Simulation summary

Within PBEsol, Si2S3O in C2 ((010)-plane biaxial strain: +3%, cell clamped out of plane) (remark: without LO-TO splitting) is found to have a maximum zone-center phonon frequency (no LO-TO splitting) of 917 cm⁻¹. Within PET-OMat-S (machine-learned potential), LaInAl in P63/mmc (remark: without LO-TO splitting) is found to have a maximum zone-center phonon frequency (no LO-TO splitting) of 259 cm⁻¹. Within HSE06, chromium tetraboride (CrB4) in Immm (remark: without LO-TO splitting) is found to have a maximum zone-center phonon frequency (no LO-TO splitting) of 1001 cm⁻¹. Within PBEsol, SrCaPt3Zn in R3m (-0.75% uniaxial strain along [1-100]) (remark: without LO-TO splitting) is found to have a maximum zone-center phonon frequency (no LO-TO splitting) of 228 cm⁻¹. L10 FeNi (-1.5% strain applied along the [100] axis) was studied in HSE06 (remark: without LO-TO splitting), where its maximum zone-center phonon frequency (no LO-TO splitting) equals 261 cm⁻¹. Pb4GeSn3 in Amm2 ((010) in-plane biaxial strain of -2.4%) was studied in LDA (remark: without LO-TO splitting), where its maximum zone-center phonon frequency (no LO-TO splitting) equals 201 cm⁻¹. VNaK2O8 in I-42m was studied in PBEsol (remark: without LO-TO splitting), where its maximum zone-center phonon frequency (no LO-TO splitting) equals 953 cm⁻¹. Within HSE03, NiRu2W in P4/mmm (remark: without LO-TO splitting) is found to have a maximum zone-center phonon frequency (no LO-TO splitting) of 251 cm⁻¹.